First-principles data

According to GGA-PBEsol, rhombohedral InGeP (R3m, #160) has a bulk modulus of 43 GPa.

At the r²SCAN level, tetragonal BeMnS2 (I-42d, #122) shows a directional harmonic mean hole mass ⟨1/mh*⟩⁻¹ of 1.949 m_e, a largest on-site spin moment of 4.279 μ_B and a median optical excitation energy of 6.882 eV.

At the HSE06+D3 level, monoclinic SbAs3Se6 (P2_1/m, #11) (uniaxial strain ∥ [100]: +0.8%) shows a longest Sb–neighbour distance in the first coordination sphere of 2.657 Å and an avg. transverse strain εT of -0.286 %.

According to PET-OMat-S+D3(BJ) (machine-learned potential), trigonal KGeBiI6 (P312, #149) has a c44 of 4.79 GPa, an isotropic Poisson ratio (VRH) of 0.370, a polycrystalline longitudinal sound velocity of 2.018 km/s, a vt (polycrystal) of 0.915 km/s and an elastic Debye temperature θD of 87.73 K.

According to r²SCAN, tetragonal V6WCr (P4/mmm, #123) has a mean atomic volume of 13 Å³ per atom.

According to SevenNet-0 (machine-learned potential), coesite (silica) (under biaxial strain of -1% in the (100) plane) has a total energy per atom referenced to zero strain of 1.525 meV atom⁻¹ and an average in-plane stress (tensile positive) of -2.021 GPa.

At the DFT-LDA level, YLuBi2 (P4/mmm) (on the lattice of YUBi2) (remark: without LO-TO splitting) shows an ω_max(Γ) of 157 cm-1.

According to HSE, tetragonal Ca2Ir4ZnSi3 (P-4m2, #115) has a DOS near EF (about ±0.2 eV) of 0.248 states/eV per atom, a polycrystalline shear modulus in the Voigt-Reuss-Hill approximation of 59.63 GPa, a modulus of elasticity (Hill average) of 159.4 GPa, a c11 of 247.3 GPa, a c12 of 109.0 GPa and a c13 of 129.4 GPa.

At the HSE level, monoclinic LaYCo2CSi2 (Cm, #8) shows a mean atomic volume of 16 Å³ per atom.

According to HSE06+BSE, trigonal Mg2SiO4 (magnesium orthosilicate) (P-3m1, #164) (uniaxial strain ∥ [1-100]: -0.75%) has a binding energy of the first direct exciton of 0.769 eV, a reflectance (589 nm) of 7.149 % and a real refractive index (589 nm) of 1.730. When unstrained Mg2SiO4 (forsterite) is measured, the refractive index is 1.67 (at 589 nm, single value for birefringent crystal).

At the r²SCAN level, orthorhombic PtMoO4 (Pnc2, #30) (remark: doubtful) shows an energy relative to the P2/c ordering of 26.58 meV atom⁻¹.

According to HSE, CuFeBr2I2 (P1) (-1% biaxial strain in the (001) plane) has a theoretical VBM–CBM gap of 2.0 eV.